When ReW3S4Se4 (space group R3m) is calculated with LDA (remark: doubtful: it includes the strain energy of another functional's geometry), the energy of mixing from WSSe and ReSSe in the R3m structure is 3.865 meV/atom.